r2SCAN+rVV10 run on Si(111), with one H on each top Si atom, etch step (*Si)SiCl3 + H2O(g) → *SiH + SiCl3(OH)(g) (H2O breaking the last Si-Si back bond), 1.15 nm² cell finished: change in the cell's outward dipole (at the transition state, from the surface before the step) = 0.34 e Å, Hirshfeld charge of the reacting O atom (at the transition state) = -0.13 e, Hirshfeld charge of the reacting H atom (at the transition state) = 0.09 e, change in the cell's outward dipole (after the step, with any gaseous product gone, from the surface before the step) = 0.19 e Å